Computed values

Within PET-MAD-S 1.6 (machine-learned potential), Ag5Sn (C2) (-1% biaxial strain in the (100) plane) is found to have a strain energy Es of 1.218 meV/atom and a ⟨σ∥⟩ (tension positive) of -1.080 GPa. Within SOGGA, CdSiN₂ (I4̄2d) (+1.2% biaxial strain parallel to (001)) is found to have a strain energy Es of 2.040 meV/atom and a ⟨σ∥⟩ (tension positive) of 2.353 GPa. Ca₃PbF₈ (Pm3̄m) (+1.6% biaxial strain parallel to (001)) was studied in r²SCAN, where its strain energy Es equals 3.762 meV/atom and its ⟨σ∥⟩ (tension positive) equals 2.575 GPa. Cd₃HgS₂Te₂ (P3m1) (uniaxial strain ε = +2% along [0001]) was studied in N12, where its strain energy Es equals 2.023 meV/atom and its stress along the uniaxial loading direction (positive for tension) equals 1.230 GPa. Within r²SCAN, zinc-blende beryllium telluride (-1.2% biaxial strain parallel to (110)) is found to have a strain energy Es of 2.875 meV/atom and a ⟨σ∥⟩ (tension positive) of -1.697 GPa. Ga₂S₂Se (Cc) (-3% (001) biaxial strain, out-of-plane dimension fixed) was studied in Hartree-Fock, where its strain energy Es equals 11.08 meV/atom and its ⟨σ∥⟩ (tension positive) equals -2.493 GPa. TaNi₅ (F4̄3m) (+2.4% [111] uniaxial strain, lateral dimensions fixed) was studied in PET-MAD-S 1.6 (machine-learned potential), where its strain energy Es equals 7.753 meV/atom and its stress along the uniaxial loading direction (positive for tension) equals 8.707 GPa. Within DFT-LDA, BaS3 (Aea2) (+2.4% uniaxial strain along [010], other dimensions held) is found to have a strain energy Es of 2.332 meV/atom and a stress along the uniaxial loading direction (positive for tension) of 1.510 GPa.